First-principles data

* substitutional copper (Cu_Ga) near the interface in an amorphous Al2O3-on-InGaZnO4 stack, both layers amorphous, in the amorphous InGaZnO4, 1.9 Å away from interface 1: HISS (remark: one site in one model; a metastable level in HSE06; includes a wider rearrangement of the stack; involves a charge at which the stack's own anions bond to each other; its depth differs with its charge) +2/+1 trap level above the valence band edge of amorphous InGaZnO4 1.58 eV
* substitutional gallium (Ga_Si) near the interface in an amorphous SiO2-on-InGaZnO4 stack, both layers amorphous, 4-coordinated site (all O) in amorphous SiO2, 1.9 Å away from interface 1: DFT (r2SCAN) (remark: one site in one model; the same calculation in HSE06 missed its lab check) 0/-1 trap level above the valence band edge of amorphous InGaZnO4 0.67 eV
* substitutional indium (In_Hf) near the interface in an amorphous HfO2-on-InGaZnO4 stack, both layers amorphous, 7-coordinated site (all O) in amorphous HfO2, 2.1 Å away from interface 1: hybrid DFT (HSE06) (remark: one site in one model; involves a charge at which the stack's own anions bond to each other; this method missed its lab check) +1/-1 trap level above the valence band edge of amorphous InGaZnO4 1.65 eV, thermodynamic transition level (+1/-1), energy below the conduction band minimum of amorphous InGaZnO4 0.97 eV, +1/-1 trap level above the valence band edge of amorphous HfO2 1.33 eV, thermodynamic transition level (+1/-1), energy below the conduction band minimum of amorphous HfO2 4.22 eV